Simulation summary

Calculations on CaRu15C64O64 (C2/m) with HSE06 yield a computed band gap with spin-orbit coupling of 1.84 eV. Calculations on Cd7Al8SnSb8Te8 (P1) with HSEsol yield a computed band gap with spin-orbit coupling of 1.16 eV, a density of 5.17 g/cm³ and an energy above competing phases of 58 meV/atom. With HSEsol, we obtain for Cd8Al8Sb8Te7Se (P1) a computed band gap with spin-orbit coupling of 1.54 eV, a density of 5.18 g/cm³ and an energy above competing phases of 14 meV/atom. With r2SCAN's bands with HSE06's correction to the gap (with spin-orbit coupling), we obtain for LiNbO3-type ZnSnO3 (R3c) (temperature: 300, carriers: electrons, doping: 19) a computed band gap with spin-orbit coupling of 3.19 eV. When it is measured, the band gap is 3.4 eV.